Calculations on Cl [C2/m] with r²SCAN+D3(BJ) yield an energy relative to the I-43m structure of -100.5 meV/atom.